{"compound": "Pb2ScTaS6", "space_group": "Pmma", "method": "HSEsol", "remark": "doubtful: it includes the strain energy of another functional's geometry", "ΔE relative to the C2/m configuration [meV per atom]": 16.59}